Computed values

Calculations on an In atom (bonded to 5 O at 2.02 to 2.46 Å) in non-crystalline InGaZnO4 formed by cooling at 270 kelvin per picosecond (quenched, defect-free, sample ID 4) with r²SCAN with semicore states (remark: such values missed their lab check, which had only other elements; a learned potential made the glass) yield a QCC C_Q for In-115 of 319 MHz.